Within DFT (PBEsol), a (11-20)-oriented trigonal SiGe surface (P3m1, trigonal) (H-passivated thin film, t = 7.8 Å) is found to have a valence band maximum below the vacuum level of 4.55 eV.
The V(S)^{0} defect in a sheet of In2SeS (36-atom supercell) was studied in PBE+D3 (remark: doubtful), where its valence band maximum below the vacuum level equals 5.73 eV.
A two-dimensional crystal of hexagonal InGaS2 (P63mc, hexagonal) (3-layer) was studied in DFT-LDA (remark: doubtful), where its valence band maximum below the vacuum level equals 6.50 eV.
Within HSE06 hybrid DFT, the (001) face of monteponite (CdO) (14.1 Å thick) is found to have a valence band maximum below the vacuum level of 5.71 eV.
Within DFT-LDA, a slab model of the (001) surface of Cu2S (~8 Å thick, outermost Cu replaced by Au) is found to have a valence band maximum below the vacuum level of 5.04 eV.
Within DFT (PBEsol), the Sb(Se) defect (site 2 of 2) in a sheet of Al6Te2SSe3 (1 out of 9) (remark: doubtful) is found to have a valence band maximum below the vacuum level of 5.27 eV.
Within DFT (PBE), a (001)-oriented tetragonal gamma-LiAlO2 surface (11.0 Å thick) is found to have a valence band maximum below the vacuum level of 6.30 eV.
A sheet of Hf2N2ClBr (R3m) (1 layer) was studied in DFT (PBE) (remark: doubtful), where its valence band maximum below the vacuum level equals 6.42 eV.
A sheet of BiSbSeTe2 (R3m) (3 layers) was studied in PBEsol+D3(BJ) (remark: doubtful), where its valence band maximum below the vacuum level equals 4.82 eV.
A two-dimensional crystal of Sb2Se3 was studied in DFT (PBEsol), where its valence band maximum below the vacuum level equals 5.64 eV.
Within r²SCAN+rVV10, a sheet of PbI2 is found to have a valence band maximum below the vacuum level of 6.62 eV.
a (110)-oriented orthorhombic PbSnS2 surface (Pmc21, orthorhombic) (14.8 Å thick) was studied in DFT-LDA, where its valence band maximum below the vacuum level equals 5.04 eV.
Within PW91, a (001)-oriented orthorhombic Nb3N5 surface (Cmcm, orthorhombic) (15.5 Å thick) is found to have a valence band maximum below the vacuum level of 4.58 eV.
The (010) surface of BiSeI (Pnma) (6.3 Å film) was studied in DFT (PBE), where its valence band maximum below the vacuum level equals 5.53 eV. In the lab, BiSeI (Pnma) shows an ionisation energy of 6.3 eV (approximate, BiOI contamination on sample surface).
Within DFT (PBEsol), the (11-20) surface of Ge3SSeTe (P3m1) (7.9 Å film) is found to have a valence band maximum below the vacuum level of 4.89 eV.
The (11-20) surface of LaYO3 (P3m1) (7.6 Å film) was studied in HSE06@PBE, where its valence band maximum below the vacuum level equals 5.39 eV.